pristine (0001) facet of α-phase Al<sub>2</sub>O<sub>3</sub>, F atom (bonded to Al of the surface) of reacted HF (split into F (on Al) and H (on O)), surface coverage 0.73 nm⁻² / r2SCAN+rVV10 (remark: other products may be lower) / bond length F-Al (to the surface): 1.66 Å / height above the adsorbate-free surface's top heavy atom: 2.2 Å